First-principles data

compound	case	theory	remark	result
monolayer CuSbP₂Se₆ with a CuInP₂S₆-type structure	in a form with the mobile ion in the middle plane, moved towards the phosphorus, on the polar form's lattice	r²SCAN+rVV10	not checked against measurements	relative energy (polar phase taken as zero) 87.15 meV per 10-atom cell
C atom in an interstitial position near the boundary between nitrided SiO₂ and 4H-SiC polar faces	0.6 Å into the amorphous SiO2 from interface 2, the C face, (000-1), of 4H-SiC against nitrided SiO2, bonded to 1 C + 1 O at charge +2, bonded to 1 C + 1 O + 1 Si at charge -2	r²SCAN	one site in one model; one charge is only metastable; includes a wider rearrangement of the stack; the defect moves or rebonds away from this site; the same calculation in HSE06 missed its lab check	thermodynamic transition level ε(0/-1) relative to the 4H-SiC valence band maximum 2.68 eV; thermodynamic transition level ε(-1/-2) relative to the 4H-SiC valence band maximum 3.64 eV
Mo substituting for Al at the Σ3 (111)[1-10] symmetric tilt grain boundary in CsCl-type RuAl	1.62 solute atoms per nm²	RPBE	not checked against measurements; the solute's site lies off the boundary plane	E_seg (best site, relative to the matching site in bulk RuAl, negative if bound) 0.44 eV
elementary step (CH₃)₂NNH₂* → N(CH₃)₂* + NH₂* over Ir(111) at an (EtCp) precoverage of 1.9 per nm²	cell cross-section 1.61 nm^2	harmonic transition-state theory on rev-vdW-DF2	this method missed its lab check on clean surfaces' barriers; any barrier to entering the layer is left out; may be too fast, as any rise to the separated fragments isn't counted	log10(reaction probability per collision from the gas) at 300 °C, site blocking by the layer ignored 0.0